Within r²SCAN, the (210) surface of Li4Ta3Mo4Re3N16 (Amm2) is found to have an electron work function of 4.09 eV.